Calculated properties

| Formula | Space group | Case | Functional | Result |
|---|---|---|---|---|
| TiTaNb2 | Pmmm | - | DFT-PBEsol | volume 17.2 Å³/atom |
| ordered Hf0.5Zr0.5C | No. 166 | under an applied pressure of 10 GPa | DFT-PBE | lattice constant a 3.265 Å; lattice constant c 15.99 Å; density 9.914 g/cm³; mean distance to the nearest neighbour 2.303 Å; shortest distance from Zr to its first shell of neighbours 2.319 Å; longest distance from Zr to its first shell of neighbours 2.319 Å |
| ordered W0.5Mo0.5N | No. 164 | - | WC | density of states within about 0.2 eV of the Fermi level 0.431 states/eV per atom; mean Fermi velocity 7.453 10⁵ m/s |
| ordered InCl0.5I0.5 | No. 123 | - | MACE-MPA-0 (machine-learned potential) | shear modulus (Hill average) 5.82 GPa; Young's modulus (Hill average) 15.74 GPa; elastic constant C11 25.71 GPa; elastic constant C12 19.58 GPa; elastic constant C13 8.64 GPa; elastic constant C33 35.25 GPa |